Simulation summary

With PBEsol, we obtain for a 2D sheet of Sn3S3Te2Se (remark: doubtful) an ionisation energy of 5.77 eV.

Calculations on a neutral Li interstitial in γ-GaSe (R3m) (28-atom cell) with PBE+D3(BJ) yield a largest displacement of a host atom of 0.175 Å.

With PET-OMAD-S (machine-learned potential), we obtain for Bi7Sb (C2/m, #12) (short dopant–dopant distance) an E(pair) − E(isolated defects) of 0.012 eV.

With MACE-MPA-0 (machine-learned potential), we obtain for a (110) slab of ordered Zr0.5Ti0.5C (P4/mmm, #123) (4.5 Å slab) a γ_surf of 1.99 J m-2.

Calculations on the (010) surface of YTaSi2 (Pmc21) (5.3 Å film) with PBE yield a workfunction of 3.50 eV.

Calculations on a neutral vacant aluminum site in AlGaNAs (P3m1, #156) (36-site supercell) with PBEsol yield a D(E) averaged from about 0.4 eV below to about 0.4 eV above EF of 0.124 states/eV per atom.

When the (001) surface of Ni (Fm-3m) is measured, the work function is 5.22 eV ((001) face). With PBEsol, we obtain for the (001) surface of Ni (Fm-3m) (5.3 Å film) a workfunction of 4.83 eV.

Calculations on a (11-20) slab of α-GeTe (R3m, #160) (4.2 Å slab) with PW91 yield an ionisation energy of 4.47 eV.

With optB88-vdW, we obtain for tin substituting for silicon in PdSi (P213, #198) (site fraction 1/16) (remark: doubtful: it includes the strain energy of another functional's geometry) a substitution energy of 0.18 eV.

With r2SCAN, we obtain for MoTa2CN2 (Amm2, #38) a ΔHf of -0.90 eV atom⁻¹.

With PET-MAD-S 1.6 (machine-learned potential), we obtain for TaNbC2 (P-6m2) a ΔHf of -0.33 eV atom⁻¹.

Calculations on Fe2NiC (Cc) with PBEsol yield a V/N of 9.5 Å³ per atom.